Q: What does r2SCAN give for InScGaAlO6 (R3) (remark: doubtful: it includes the strain energy of another functional's geometry)?
A: The enthalpy of mixing ΔH_mix from the R3 end members InGa2AlO6 and InSc2AlO6 is 2.284 meV/atom.